Within r2SCAN ΔSCF on r2SCAN+rVV10 geometries, an F atom (in F5W; bonded to W; F-W 1.86 Å; one of 2 alike) of reacted WF6 (split into F5W (on Hf and O) and F (on Hf)) on bare monoclinic HfO2(-111) (coverage 0.76 per nm²) (remark: its lab check passed, but had no case like this; other products may be lower) is found to have a F 1s BE (vs. E<sub>vac</sub> of the adsorbate-free surface, one-point calibration to experiment) of 689.62 eV.
Within r2SCAN ΔSCF on r2SCAN+rVV10 geometries, a surface F atom (bonded to Ga; level with the surface's top heavy atom; one of 3 alike) of GaN(0001) with a 3:4 ratio of adsorbed F to top-layer Ga (remark: its lab check passed, but had no case like this; the slab has an unscreened polarization field) is found to have a F 1s ionization potential (IP, relative to vacuum, aligned to one experimental line) of 690.47 eV.
Within PBEsol ΔSCF on r2SCAN+rVV10 geometries, an F atom (bonded to Al of the surface) of reacted CF2 (split into CF (on Al and N) and F (on Al)) on bare AlN(10-10) (coverage 1.08 per nm²) (remark: its lab check passed, but had no case like this; other products may be lower) is found to have a F 1s BE (vs. E<sub>vac</sub> of the adsorbate-free surface, one-point calibration to experiment) of 689.17 eV.
An F atom (bonded to Si of the surface; accepting an H bond from O) of reacted XeF2 (split into FXe (on O) and F (on Si)) on amorphous SiO2 with 4.1 OH per nm² (coverage 0.69 per nm²) was studied in r2SCAN ΔSCF on r2SCAN+rVV10 geometries (remark: its lab check passed, but had no case like this; one small patch, and a learned potential made the glass; the surface is metastable, as it has a lower form; other products may be lower), where its F 1s BE (vs. E<sub>vac</sub> of the adsorbate-free surface, one-point calibration to experiment) equals 693.06 eV.
An F atom (bonded to W, and to Zn of the surface) of intact adsorbed WF6 on bare amorphous InGaZnO4 (coverage 0.86 per nm²) was studied in PBEsol ΔSCF on r2SCAN+rVV10 geometries (remark: its lab check passed, but had no case like this; one small patch, and a learned potential made the glass; partly dissociated, with a bond stretched by over 18%; a bond of the surface opens), where its F 1s BE (vs. E<sub>vac</sub> of the adsorbate-free surface, one-point calibration to experiment) equals 691.17 eV.
A surface F atom (bonded to 3 Y; 0.2 Å below the surface's top heavy atom; one of 3 alike) of fluorinated bixbyite Y<sub>2</sub>O<sub>3</sub>(111) surface (3.1 bridging F/nm²) was studied in PBEsol ΔSCF on r2SCAN+rVV10 geometries (remark: its lab check passed, but had no case like this), where its F 1s ionization potential (IP, relative to vacuum, aligned to one experimental line) equals 690.00 eV.
Within PBEsol ΔSCF on r2SCAN+rVV10 geometries, an F atom (bonded to Si of the surface) of reacted hexafluorobutadiene (split into C4F5 (on Ni and Si) and F (on Si)) on clean NiSi(010) surface (indexed in Pnma with b as the shortest axis) (surface coverage 0.89 nm⁻²) (remark: its lab check passed, but had no case like this; the thin slab distorts; the surface is metastable, as it has a lower form; other products may be lower) is found to have a F 1s BE (vs. E<sub>F</sub>, one-point calibration to experiment) of 684.99 eV.
Within r2SCAN ΔSCF on r2SCAN+rVV10 geometries, an F atom (bonded to S; F-S 1.57 Å; one of 2 alike) of intact adsorbed SF4 on bare Ir(111) surface (surface coverage 0.98 nm⁻²) (remark: its lab check passed, but had no case like this; at best metastable, as a reacted form is lower) is found to have a F 1s BE (vs. E<sub>F</sub>, one-point calibration to experiment) of 686.42 eV.